Simulation summary

- cubic Co7Cu (space group Fm-3m), neutral cobalt on the copper site (Co_Cu), Cu-rich case, periodic cell with 32 atoms: PBEsol ΔEf -0.63 eV
- Co2AlSi2 (space group P-3m1), Ge substituting for Co, 1 in 12: HSE06 (remark: doubtful: it includes the strain energy of another functional's geometry) energy of substitution 2.49 eV